Relaxed structures from a DFT study of an extra C atom in amorphous Ti47N33O20

They can include metastable forms, forms that only their symmetry keeps from distorting, and reference structures, such as a clean host or a free molecule. Many lattices were held, and may come from another functional. Learned potentials proposed many of the starting structures, and made any amorphous part.

A cell of the glass with one added C atom (1 C, 40 N, 24 O and 56 Ti atoms), relaxed in r2SCAN:
121
Lattice="10.8884 -0.0926 -0.0465 -0.0935 10.852 -0.0306 -0.0482 -0.0314 11.042" pbc="T T T"
N 8.25 4.53 0.005
Ti 8.514 6.585 0.108
Ti 6.268 4.911 0.225
N 2.799 10.265 0.515
Ti 3.581 6.922 0.594
Ti 4.283 2.825 0.742
Ti 0.733 6.721 0.722
N 1.07 4.71 0.798
O 4.092 5.123 0.756
N 7.891 8.549 0.793
Ti 0.8 10.392 0.84
Ti 1.185 2.549 0.892
Ti 4.684 9.807 1.012
N 9.581 10.591 0.995
Ti 7.608 -0.028 1.101
N 10.047 2.688 1.06
Ti 8.014 2.938 1.303
O 4.891 1.054 1.464
N 6.014 3.445 1.717
O 6.845 6.148 1.9
N 9.936 6.596 1.933
O 4.625 7.952 2.044
Ti 10.361 4.492 2.106
O 2.284 6.897 2.138
N 2.803 2.841 2.17
Ti 2.482 4.736 2.223
Ti 6.644 8.078 2.213
Ti 3.086 0.792 2.337
Ti 9.492 8.834 2.253
N 1.077 0.875 2.4
O 0.609 8.9 2.43
O 6.117 10.024 2.427
Ti 9.962 1.058 2.525
N 7.885 1.316 2.678
Ti 5.942 1.699 3.084
N 8.616 4.301 3.203
Ti 5.856 4.693 3.346
Ti 8.499 6.312 3.358
N 3.082 9.903 3.488
N 0.981 4.799 3.605
Ti 0.631 7.14 3.622
Ti 1.305 2.479 3.728
Ti 3.4 8.081 3.7
N 7.908 8.306 3.723
Ti 7.698 10.351 3.806
Ti 1.008 10.16 3.946
N 9.78 10.26 3.911
O 4.127 1.463 4.005
N 3.958 4.902 4.033
N 10.305 2.347 4.161
Ti 8.252 2.634 4.212
O 6.712 6.005 4.483
N 6.309 3.186 4.562
Ti 10.236 4.482 4.655
Ti 4.515 10.508 4.834
N 6.379 0.383 4.85
N 9.868 6.469 4.879
Ti 4.324 3.112 4.991
Ti 2.294 4.981 5.113
N 2.175 7.124 5.087
Ti 9.402 8.47 5.121
N 4.776 8.49 5.273
O 2.301 2.922 5.42
Ti 10.106 0.793 5.452
Ti 6.4 7.328 5.696
N 0.961 10.374 5.961
N 8.456 1.949 6.138
Ti 3.802 6.962 6.326
Ti 1.966 1.234 6.369
O 3.742 0.325 6.478
N 10.683 4.386 6.466
Ti 7.226 0.361 6.598
Ti 6.79 3.144 6.606
Ti 1.259 8.371 6.615
O 8.027 7.236 6.669
N 4.773 3.093 6.888
Ti 9.794 6.128 6.854
O 2.929 5.23 7.03
N 5.54 6.236 7.136
N 10.144 8.556 7.058
O 0.145 1.593 7.255
Ti 9.528 3.136 7.28
Ti 4.59 9.577 7.336
N 8.156 4.531 7.632
N 0.648 6.713 7.7
N 3.186 8.069 7.694
Ti 10.621 10.353 7.815
Ti 8.305 8.862 7.868
N 6.445 9.564 7.943
Ti 4.68 4.72 7.989
Ti 4.606 1.512 8.079
N 6.689 1.715 8.138
O 2.523 1.786 8.239
Ti 7.157 6.02 8.362
O 1.187 9.366 8.63
Ti 2.035 5.843 8.675
O 3.824 10.515 8.926
N 9.01 10.684 8.925
Ti 0.871 2.473 8.982
Ti 10.772 7.733 9.105
N 9.713 2.797 9.206
O 1.176 4.317 9.21
C 8.51 7.56 9.335
Ti 7.203 0.317 9.406
N 5.956 4.348 9.37
Ti 2.897 8.8 9.441
Ti 7.656 3.174 9.457
O 4.328 2.081 10.024
Ti 2.788 0.822 10.158
Ti 6.526 8.491 10.166
O 10.289 6.114 10.257
N 2.089 7.09 10.256
N 0.833 0.979 10.395
O 6.482 6.591 10.351
Ti 10.317 4.183 10.527
O 4.465 8.283 10.543
Ti 9.16 9.312 10.451
Ti 9.721 1.256 10.557
O 5.958 10.326 10.749
N 7.649 1.637 10.847
O 0.05 8.642 10.975

A cell of the glass after its guest was taken out (40 N, 24 O and 56 Ti atoms), relaxed in r2SCAN:
120
Lattice="10.8884 -0.0926 -0.0465 -0.0935 10.852 -0.0306 -0.0482 -0.0314 11.042" pbc="T T T"
Ti 6.251 4.954 0.23
Ti 8.618 6.491 0.34
N 2.797 10.253 0.51
Ti 3.519 6.953 0.598
Ti 4.296 2.852 0.714
O 4.048 5.168 0.744
Ti 0.685 6.719 0.658
N 1.009 4.723 0.753
N 7.967 8.545 0.778
Ti 1.168 2.581 0.867
Ti 0.817 10.422 0.859
N 10.013 2.723 1.034
N 9.585 10.629 0.983
Ti 7.599 -0.013 1.103
Ti 4.681 9.795 1.052
Ti 7.967 2.924 1.27
O 4.902 1.095 1.464
N 6.01 3.509 1.737
O 6.912 6.203 1.874
N 9.968 6.66 1.967
N 2.82 2.886 2.128
Ti 10.34 4.495 2.123
Ti 2.439 4.77 2.15
O 2.24 6.918 2.112
O 4.625 7.93 2.079
Ti 6.659 8.118 2.238
Ti 9.515 8.894 2.213
Ti 3.102 0.825 2.322
N 1.092 0.937 2.378
O 0.64 8.968 2.418
O 6.109 10.058 2.45
Ti 9.976 1.124 2.502
N 7.895 1.358 2.676
Ti 5.945 1.725 3.097
N 8.576 4.402 3.256
Ti 5.993 4.753 3.423
Ti 8.508 6.421 3.426
N 3.121 9.92 3.474
N 0.979 4.859 3.595
Ti 0.623 7.161 3.558
Ti 1.316 2.537 3.71
Ti 3.472 8.1 3.734
N 8 8.409 3.696
Ti 7.706 10.41 3.783
Ti 1.039 10.223 3.908
N 9.806 10.368 3.855
O 4.119 1.486 3.998
N 4.029 4.977 4.032
N 10.316 2.442 4.127
Ti 8.267 2.694 4.2
N 6.313 3.184 4.571
O 6.777 6.165 4.577
Ti 10.206 4.558 4.692
Ti 4.548 10.511 4.819
N 6.4 0.406 4.876
N 9.899 6.616 4.886
Ti 4.325 3.146 4.956
Ti 2.353 5.05 5.036
N 2.221 7.181 5.045
Ti 9.474 8.701 5.094
N 4.819 8.489 5.293
Ti 10.164 0.856 5.413
O 2.291 2.969 5.398
N 0.939 10.381 5.925
Ti 6.512 7.411 5.97
N 8.469 1.844 6.084
Ti 1.983 1.251 6.34
Ti 3.89 6.914 6.311
O 3.767 0.276 6.463
N 10.442 4.508 6.546
Ti 7.375 0.135 6.582
Ti 6.716 2.849 6.567
Ti 1.357 8.408 6.593
Ti 9.917 6.387 6.795
N 4.708 2.973 6.864
O 2.877 5.216 6.974
N 10.139 8.497 7.1
O 0.15 1.635 7.218
N 5.493 6.083 7.165
Ti 9.451 3.082 7.254
Ti 4.609 9.522 7.311
O 8.078 6.883 7.402
N 7.793 4.095 7.64
N 0.775 6.783 7.66
N 3.257 8.023 7.694
N 6.464 9.357 7.823
Ti 10.59 10.335 7.75
Ti 4.525 4.574 7.963
Ti 8.354 8.763 7.968
Ti 4.569 1.415 8.105
N 6.612 1.486 8.071
O 2.487 1.731 8.242
Ti 6.916 5.623 8.365
O 1.282 9.479 8.587
Ti 2.034 5.827 8.662
O 3.864 10.478 8.925
N 8.982 10.68 8.86
Ti 0.829 2.47 8.955
N 9.639 2.777 9.181
O 1.103 4.318 9.155
Ti 0.112 7.91 9.165
Ti 7.176 0.198 9.407
Ti 2.93 8.782 9.428
Ti 7.573 3.065 9.481
N 5.709 4.295 9.499
O 4.294 2.023 10.024
Ti 2.76 0.795 10.137
O 10.102 6.193 10.13
O 6.873 6.575 10.139
N 2.032 7.116 10.227
N 0.816 1.015 10.403
Ti 6.535 8.444 10.383
Ti 9.201 9.391 10.432
Ti 9.699 1.274 10.547
Ti 10.23 4.206 10.491
O 4.486 8.227 10.549
N 7.598 1.587 10.847
O 5.929 10.305 10.775
N 8.138 4.458 10.971
O 0.03 8.656 11.006

A cell of the glass with one added C atom (1 C, 40 N, 24 O and 56 Ti atoms), relaxed in r2SCAN:
121
Lattice="10.8884 -0.0926 -0.0465 -0.0935 10.852 -0.0306 -0.0482 -0.0314 11.042" pbc="T T T"
N 8.351 4.573 0.09
Ti 8.657 6.554 0.207
Ti 3.77 6.761 0.223
Ti 6.273 5.034 0.298
N 2.802 10.27 0.457
Ti 4.321 2.871 0.8
N 1.128 4.726 0.813
Ti 0.782 6.813 0.791
N 7.908 8.501 0.829
Ti 0.803 10.414 0.805
Ti 1.212 2.55 0.907
O 4.199 5.021 0.97
Ti 4.662 9.757 1.001
N 9.558 10.586 0.998
Ti 7.587 -0.039 1.129
N 10.084 2.683 1.074
Ti 8.049 2.957 1.306
O 4.906 1.034 1.465
N 6.072 3.422 1.773
O 4.569 7.885 1.908
O 6.878 6.068 2.009
N 9.972 6.601 1.978
Ti 10.374 4.531 2.082
Ti 6.571 8.004 2.146
N 2.817 2.845 2.198
Ti 2.514 4.758 2.249
O 2.263 6.852 2.2
Ti 3.104 0.782 2.326
Ti 9.482 8.826 2.282
N 1.09 0.862 2.389
O 0.609 8.87 2.406
O 6.089 9.948 2.438
Ti 9.971 1.028 2.541
N 7.879 1.306 2.688
Ti 5.942 1.793 3.051
N 8.67 4.264 3.224
Ti 5.834 4.699 3.388
Ti 8.494 6.288 3.383
N 3.107 9.877 3.412
N 1.003 4.778 3.626
Ti 3.37 8.031 3.615
Ti 0.634 7.128 3.659
N 7.874 8.271 3.72
Ti 1.328 2.45 3.751
Ti 7.679 10.31 3.809
Ti 1.024 10.133 3.918
N 9.778 10.233 3.91
O 4.189 1.476 3.992
N 3.96 4.884 4.139
N 10.33 2.316 4.169
Ti 8.27 2.599 4.222
O 6.759 5.934 4.547
N 6.341 3.175 4.599
Ti 10.262 4.444 4.633
Ti 4.535 10.478 4.759
N 6.409 0.334 4.908
N 9.868 6.433 4.882
Ti 4.357 3.111 5.072
N 2.181 7.131 5.097
Ti 2.271 4.962 5.201
Ti 9.386 8.433 5.157
N 4.767 8.487 5.233
Ti 10.14 0.76 5.454
O 2.336 2.896 5.453
Ti 6.423 7.353 5.642
N 0.986 10.354 5.939
N 8.533 1.955 6.154
Ti 3.794 7.012 6.322
O 3.855 0.371 6.442
Ti 2.003 1.2 6.376
N -0.068 4.456 6.479
Ti 7.305 0.413 6.608
Ti 6.87 3.173 6.606
O 8.059 7.304 6.612
Ti 1.261 8.398 6.617
Ti 9.867 6.087 6.827
N 4.855 3.223 6.98
O 2.97 5.295 7.102
N 5.579 6.315 7.12
N 10.119 8.564 7.097
O 0.189 1.57 7.268
Ti 9.626 3.141 7.26
Ti 4.59 9.62 7.312
N 8.282 4.577 7.505
N 0.684 6.747 7.694
N 3.171 8.167 7.659
N 6.461 9.672 7.811
Ti 10.566 10.368 7.827
Ti 8.272 8.849 7.905
Ti 4.621 1.633 8.142
Ti 4.727 4.887 8.097
N 6.726 1.749 8.172
O 2.568 1.85 8.237
Ti 7.259 6.014 8.24
O 1.148 9.422 8.63
Ti 2.02 5.871 8.795
O 3.858 10.604 8.909
N 8.976 10.674 8.944
Ti 0.893 2.471 8.989
Ti 10.778 7.74 9.11
N 9.724 2.802 9.213
O 1.124 4.337 9.198
Ti 7.182 0.316 9.439
N 6.247 4.618 9.373
C 8.311 7.513 9.408
Ti 7.716 3.187 9.48
Ti 2.852 8.91 9.452
O 3.805 5.669 9.552
O 4.378 2.208 10.038
Ti 2.824 0.889 10.177
O 10.362 6.148 10.277
N 1.988 7.263 10.28
Ti 6.48 8.367 10.311
N 0.857 0.998 10.396
O 4.498 8.301 10.358
Ti 10.372 4.2 10.534
Ti 9.113 9.296 10.47
Ti 9.733 1.251 10.572
O 5.971 10.272 10.769
N 7.653 1.647 10.866
O -0.011 8.671 10.98

A cell of the glass after its guest was taken out (40 N, 24 O and 56 Ti atoms), relaxed in r2SCAN:
120
Lattice="10.8884 -0.0926 -0.0465 -0.0935 10.852 -0.0306 -0.0482 -0.0314 11.042" pbc="T T T"
N 8.315 4.64 0.069
Ti 8.762 6.572 0.174
Ti 3.664 6.8 0.265
Ti 6.237 5.087 0.444
N 2.791 10.277 0.463
Ti 0.775 6.811 0.676
N 7.987 8.486 0.701
Ti 4.316 2.895 0.784
N 1.112 4.739 0.76
Ti 0.813 10.451 0.829
Ti 1.211 2.582 0.909
O 4.167 5.05 0.964
Ti 4.659 9.757 1.002
N 9.545 10.649 0.972
Ti 7.563 0.061 1.09
N 10.075 2.751 1.085
Ti 8.041 3.013 1.391
O 4.923 1.054 1.458
N 6.057 3.502 1.857
N 9.974 6.66 1.938
O 4.606 7.913 1.931
Ti 10.369 4.607 2.074
Ti 2.493 4.798 2.149
O 2.302 6.887 2.075
Ti 6.62 8.042 2.088
N 2.844 2.886 2.196
O 6.837 6.116 2.163
Ti 9.526 8.872 2.156
Ti 3.133 0.835 2.338
N 1.107 0.926 2.378
O 0.66 8.928 2.36
O 6.124 9.966 2.402
Ti 9.984 1.097 2.542
N 7.872 1.362 2.707
Ti 5.938 1.894 3.015
N 8.659 4.335 3.264
Ti 8.514 6.401 3.446
N 3.156 9.911 3.398
N 1.025 4.847 3.61
Ti 6 4.801 3.607
Ti 0.677 7.183 3.584
Ti 3.463 8.077 3.628
N 8.014 8.365 3.595
Ti 1.339 2.534 3.739
Ti 1.062 10.191 3.85
Ti 7.691 10.349 3.754
N 9.823 10.328 3.832
O 4.234 1.512 4
N 10.339 2.403 4.173
N 4.087 4.99 4.213
Ti 8.275 2.628 4.261
N 6.35 3.141 4.67
Ti 10.242 4.485 4.653
O 6.894 6.108 4.731
Ti 4.609 10.498 4.749
N 9.943 6.589 4.846
N 6.489 0.227 5.001
N 2.249 7.179 5.033
Ti 4.348 3.146 5.101
Ti 2.364 5.038 5.113
Ti 9.487 8.677 5.059
N 4.818 8.472 5.21
Ti 10.219 0.816 5.412
O 2.319 2.947 5.451
N 0.977 10.37 5.88
Ti 6.506 7.487 6.028
N 8.527 1.789 6.135
Ti 2.011 1.212 6.349
Ti 3.903 6.962 6.299
O 3.887 0.36 6.416
N 10.443 4.47 6.534
Ti 1.405 8.46 6.528
Ti 7.598 0.02 6.634
Ti 6.723 2.715 6.636
Ti 10.048 6.369 6.737
N 4.753 3.129 7.033
O 2.927 5.287 7.066
N 10.115 8.493 7.067
O 0.175 1.604 7.229
O 8.2 6.746 7.199
Ti 9.453 3.068 7.299
N 5.529 6.228 7.265
Ti 4.658 9.579 7.258
N 3.254 8.191 7.592
N 6.507 9.174 7.613
N 7.749 3.977 7.698
N 0.86 6.878 7.652
Ti 10.486 10.3 7.689
N 6.404 1.157 7.875
Ti 8.328 8.536 8.046
Ti 4.515 1.559 8.183
O 2.491 1.727 8.247
Ti 4.602 4.776 8.167
Ti 7.03 5.722 8.347
O 1.25 9.643 8.58
N 8.834 10.654 8.69
Ti 1.981 5.816 8.753
O 3.924 10.555 8.903
Ti 0.817 2.42 8.964
O 1.073 4.284 9.129
Ti 0.159 8.018 9.138
N 9.686 2.808 9.231
Ti 7.149 0.272 9.448
Ti 2.891 8.891 9.382
Ti 7.696 3.295 9.649
N 6.02 4.501 9.617
O 3.687 5.651 9.582
O 4.334 2.165 10.031
O 10.246 6.222 10.082
Ti 2.778 0.85 10.16
N 1.938 7.323 10.207
Ti 6.479 8.317 10.334
N 0.826 1.051 10.435
O 4.481 8.289 10.404
Ti 9.125 9.444 10.381
Ti 10.372 4.241 10.499
Ti 9.702 1.358 10.638
N 7.585 1.688 10.849
O 5.971 10.241 10.752
O -0.067 8.714 10.997

A cell of the glass after its guest was taken out (40 N, 24 O and 56 Ti atoms), relaxed in r2SCAN:
120
Lattice="10.8884 -0.0926 -0.0465 -0.0935 10.852 -0.0306 -0.0482 -0.0314 11.042" pbc="T T T"
Ti 6.242 4.963 0.269
Ti 8.637 6.482 0.351
N 2.778 10.246 0.491
Ti 3.508 6.957 0.601
Ti 4.277 2.863 0.672
O 4.035 5.175 0.741
Ti 0.682 6.739 0.658
N 1.016 4.737 0.752
N 7.972 8.553 0.801
Ti 0.809 10.431 0.845
Ti 1.174 2.579 0.863
N 10.027 2.736 1.034
N 9.565 10.641 0.987
Ti 7.575 0.007 1.13
Ti 4.65 9.797 1.083
Ti 7.992 2.962 1.294
O 4.875 1.071 1.427
N 5.996 3.527 1.743
O 6.904 6.204 1.908
N 9.961 6.667 1.975
N 2.835 2.897 2.128
Ti 10.35 4.508 2.117
O 2.233 6.92 2.119
O 4.612 7.92 2.084
Ti 2.432 4.776 2.155
Ti 9.505 8.916 2.218
Ti 3.102 0.835 2.337
Ti 6.644 8.123 2.263
N 1.083 0.949 2.358
O 0.63 8.973 2.396
Ti 9.961 1.133 2.504
O 6.07 10.053 2.512
N 7.852 1.383 2.696
Ti 5.919 1.915 2.948
N 8.588 4.406 3.253
N 3.112 9.925 3.419
Ti 6.007 4.822 3.498
Ti 8.502 6.437 3.454
N 0.979 4.858 3.596
Ti 0.617 7.167 3.556
Ti 1.318 2.547 3.698
Ti 3.433 8.098 3.717
N 8.018 8.425 3.7
Ti 7.678 10.423 3.81
N 9.804 10.387 3.85
Ti 1.046 10.225 3.881
O 4.225 1.498 3.956
N 10.317 2.451 4.122
N 4.047 5.005 4.079
Ti 8.261 2.695 4.211
N 6.33 3.182 4.588
O 6.801 6.208 4.617
Ti 10.21 4.552 4.687
Ti 4.611 10.493 4.715
N 9.909 6.619 4.879
Ti 4.341 3.158 4.965
Ti 2.344 5.04 5.046
N 2.202 7.166 5.046
N 6.466 0.264 5.074
Ti 9.494 8.724 5.088
N 4.77 8.471 5.235
Ti 10.203 0.873 5.402
O 2.313 2.949 5.384
N 0.952 10.366 5.91
N 8.507 1.833 6.085
Ti 6.473 7.486 6.09
Ti 1.999 1.224 6.312
Ti 3.896 6.887 6.285
O 3.859 0.268 6.395
N 10.425 4.506 6.55
Ti 6.709 2.758 6.571
Ti 1.363 8.401 6.582
Ti 7.549 0.095 6.689
Ti 9.935 6.391 6.785
N 4.707 2.972 6.88
O 2.878 5.204 6.986
N 10.133 8.49 7.104
O 0.167 1.633 7.209
N 5.482 6.092 7.209
Ti 4.585 9.472 7.217
Ti 9.441 3.086 7.266
O 8.125 6.803 7.441
N 7.735 4.027 7.65
N 6.449 9.203 7.606
N 0.778 6.785 7.668
N 3.243 8.013 7.664
Ti 10.562 10.328 7.728
N 6.544 1.366 8.037
Ti 4.523 4.571 7.979
Ti 8.342 8.704 7.967
Ti 4.543 1.411 8.107
O 2.488 1.693 8.222
Ti 6.912 5.612 8.391
O 1.279 9.491 8.592
Ti 2.034 5.837 8.67
N 8.906 10.674 8.768
Ti 0.835 2.459 8.942
O 3.895 10.457 8.873
N 9.657 2.787 9.186
O 1.13 4.308 9.157
Ti 0.117 7.933 9.169
Ti 2.948 8.784 9.401
Ti 7.164 0.235 9.482
Ti 7.592 3.122 9.525
N 5.706 4.293 9.53
O 4.293 2.012 9.994
Ti 2.754 0.774 10.117
O 10.114 6.21 10.129
O 6.886 6.584 10.144
N 2.026 7.139 10.227
N 0.812 1.022 10.396
Ti 9.168 9.426 10.418
Ti 10.253 4.22 10.486
Ti 6.506 8.426 10.467
Ti 9.693 1.296 10.561
O 4.478 8.23 10.563
O 5.907 10.293 10.785
N 7.591 1.618 10.857
N 8.151 4.481 10.954
O -0.002 8.676 11.001

A cell of the glass after its guest was taken out (40 N, 24 O and 56 Ti atoms), relaxed in r2SCAN:
120
Lattice="10.8884 -0.0926 -0.0465 -0.0935 10.852 -0.0306 -0.0482 -0.0314 11.042" pbc="T T T"
N 8.216 4.594 -0.005
Ti 8.588 6.607 0.335
Ti 6.245 5.016 0.369
N 2.756 10.282 0.444
Ti 4.243 2.953 0.61
Ti 3.494 7.026 0.627
N 1.007 4.815 0.749
O 4.023 5.241 0.718
Ti 0.681 6.826 0.712
Ti 1.195 2.642 0.847
N 7.963 8.623 0.804
Ti 0.786 10.479 0.798
Ti 4.631 9.87 1.042
N 9.561 10.692 0.955
Ti 7.587 0.061 1.103
N 10.049 2.777 1.065
O 4.828 1.155 1.308
Ti 8.015 3.033 1.366
N 5.98 3.595 1.763
O 6.868 6.28 1.952
N 9.905 6.692 1.996
N 2.854 2.94 2.134
O 4.579 8.001 2.072
Ti 10.327 4.563 2.167
Ti 2.417 4.812 2.156
O 2.224 6.948 2.171
Ti 6.577 8.195 2.232
Ti 9.47 8.947 2.234
Ti 3.093 0.859 2.319
N 1.079 0.973 2.329
O 0.594 8.98 2.318
Ti 9.96 1.176 2.486
O 6.039 10.159 2.483
N 7.83 1.415 2.713
Ti 5.891 1.978 2.843
N 8.541 4.451 3.291
N 3.085 9.94 3.367
Ti 8.474 6.487 3.509
N 0.961 4.867 3.606
Ti 6.043 4.883 3.593
Ti 0.584 7.165 3.576
Ti 1.312 2.556 3.679
Ti 3.325 8.079 3.7
N 7.984 8.477 3.733
Ti 1.042 10.189 3.83
N 9.813 10.399 3.814
Ti 7.735 10.494 3.793
O 4.32 1.451 3.936
N 10.303 2.473 4.118
Ti 8.233 2.717 4.231
N 4.081 5.039 4.155
N 6.315 3.163 4.615
O 6.704 6.392 4.648
Ti 10.204 4.531 4.72
Ti 4.568 10.436 4.654
N 9.883 6.588 4.913
Ti 4.339 3.148 4.973
Ti 2.337 5.047 5.058
N 2.186 7.1 5.092
Ti 9.572 8.748 5.142
N 4.627 8.424 5.222
N 6.423 10.52 5.191
O 2.326 2.884 5.347
Ti 10.203 0.864 5.378
Ti 6.681 8.317 5.395
N 0.899 10.294 5.878
N 8.444 1.789 6.062
O 3.872 0.166 6.338
Ti 1.939 1.163 6.269
Ti 4.056 6.706 6.268
Ti 1.35 8.322 6.546
Ti 6.668 2.726 6.623
N 10.431 4.446 6.586
Ti 7.699 0.047 6.755
Ti 9.897 6.343 6.838
N 4.667 2.932 6.868
O 2.9 5.137 6.9
N 10.13 8.393 7.122
O 0.141 1.607 7.215
Ti 4.559 9.302 7.194
Ti 9.442 3.036 7.29
N 5.258 5.724 7.431
N 6.437 8.987 7.465
N 7.674 3.926 7.705
N 0.765 6.667 7.728
N 3.29 7.805 7.731
Ti 10.538 10.272 7.674
O 8.268 6.572 7.837
N 6.456 1.169 7.905
Ti 4.502 1.289 7.988
Ti 8.263 8.498 7.958
O 2.446 1.524 8.152
Ti 4.192 3.995 8.426
Ti 6.7 5.551 8.453
Ti 2.298 6.098 8.507
O 1.279 9.442 8.527
N 8.824 10.613 8.63
O 3.922 10.39 8.845
Ti 0.982 2.637 8.949
O 2.286 4.188 9.105
N 9.816 2.952 9.208
Ti 0.144 7.904 9.182
Ti 2.943 8.784 9.399
Ti 7.184 0.328 9.496
Ti 7.69 3.244 9.611
N 5.78 4.181 9.675
O 4.195 2.19 9.808
Ti 2.763 0.824 10.083
O 10.126 6.245 10.213
O 6.752 6.613 10.2
N 2.011 7.182 10.265
N 0.832 1.118 10.352
Ti 9.145 9.476 10.363
Ti 6.488 8.472 10.473
Ti 9.739 1.39 10.567
Ti 10.182 4.296 10.623
O 4.471 8.268 10.567
O 5.902 10.356 10.742
N 7.621 1.693 10.856
O -0.013 8.75 10.944

A cell of the glass after its guest was taken out (40 N, 24 O and 56 Ti atoms), relaxed in r2SCAN:
120
Lattice="10.8884 -0.0926 -0.0465 -0.0935 10.852 -0.0306 -0.0482 -0.0314 11.042" pbc="T T T"
Ti 8.809 6.622 0.251
Ti 3.636 6.789 0.262
N 8.413 4.757 0.417
N 2.789 10.315 0.448
Ti 6.277 5.139 0.585
Ti 4.259 2.94 0.7
Ti 0.743 6.839 0.694
N 0.996 4.766 0.776
N 7.99 8.529 0.78
Ti 0.819 10.457 0.79
Ti 1.185 2.581 0.867
N 9.565 10.657 0.923
N 10.026 2.716 0.991
O 4.135 5.066 1.022
Ti 4.611 9.765 1.04
Ti 7.561 -0.05 1.068
Ti 7.957 2.933 1.111
O 4.875 1.11 1.396
N 6.079 3.527 1.792
O 4.553 7.916 1.914
N 9.972 6.705 1.999
Ti 10.216 4.581 2.053
Ti 2.41 4.799 2.109
O 2.268 6.885 2.078
Ti 6.537 8.046 2.099
N 2.841 2.916 2.192
Ti 9.482 8.926 2.229
Ti 3.114 0.861 2.321
N 1.088 0.963 2.324
O 6.75 6.149 2.338
O 0.628 8.966 2.315
O 6.07 9.998 2.447
Ti 9.963 1.156 2.454
N 7.834 1.398 2.632
Ti 5.924 2.009 2.9
N 3.13 9.904 3.308
N 8.591 4.516 3.563
N 1.031 4.873 3.629
Ti 8.562 6.511 3.572
Ti 0.662 7.198 3.555
Ti 3.407 8.053 3.602
Ti 1.337 2.556 3.705
N 7.975 8.466 3.721
Ti 6.146 4.957 3.836
Ti 1.06 10.211 3.805
N 9.829 10.418 3.804
Ti 7.747 10.458 3.783
O 4.318 1.466 3.943
N 10.314 2.475 4.083
Ti 8.264 2.696 4.196
N 4.197 5.08 4.396
N 6.331 3.118 4.635
Ti 4.586 10.459 4.633
Ti 10.277 4.501 4.692
O 6.883 6.365 4.914
N 10.021 6.641 4.888
Ti 4.352 3.145 5.049
Ti 2.395 5.096 5.14
N 2.285 7.156 5.066
N 4.755 8.46 5.148
Ti 9.654 8.807 5.148
N 6.43 10.651 5.173
Ti 10.22 0.887 5.376
O 2.33 2.951 5.397
Ti 6.766 8.274 5.422
N 0.929 10.334 5.841
N 8.491 1.869 6.064
O 3.907 0.289 6.328
Ti 1.993 1.187 6.276
Ti 4.093 6.858 6.26
Ti 1.498 8.418 6.523
Ti 6.697 2.737 6.61
N 10.363 4.459 6.578
Ti 7.748 0.08 6.72
Ti 10.084 6.387 6.776
N 4.701 3.069 6.937
O 2.968 5.266 7.098
N 10.153 8.477 7.104
Ti 4.705 9.493 7.141
O 0.192 1.613 7.199
Ti 9.407 3.05 7.362
N 5.566 6.03 7.425
N 6.569 9.196 7.544
O 8.432 6.553 7.647
N 0.911 6.867 7.624
N 3.351 8.08 7.573
Ti 10.535 10.301 7.68
N 7.641 3.816 7.919
N 6.5 1.266 7.978
Ti 4.496 1.415 8.021
Ti 8.333 8.456 8.014
O 2.528 1.686 8.204
Ti 4.537 4.66 8.207
Ti 7.044 5.612 8.508
O 1.327 9.612 8.508
N 8.866 10.615 8.679
Ti 1.986 5.826 8.783
O 3.99 10.495 8.856
Ti 0.899 2.441 8.95
Ti 0.201 8.022 9.123
N 9.827 2.76 9.211
O 1.066 4.306 9.152
Ti 2.952 8.857 9.296
Ti 7.107 0.037 9.385
Ti 6.67 2.812 9.447
O 3.64 5.56 9.639
N 5.926 4.575 9.758
O 4.573 2.195 9.912
Ti 2.861 0.875 10.139
O 10.236 6.231 10.108
N 1.947 7.318 10.209
N 0.868 1.048 10.391
O 4.476 8.236 10.407
Ti 6.456 8.263 10.445
Ti 9.136 9.398 10.369
Ti 9.649 1.311 10.501
Ti 10.291 4.227 10.47
N 7.564 1.55 10.738
O 5.924 10.181 10.792
O -0.04 8.705 10.963
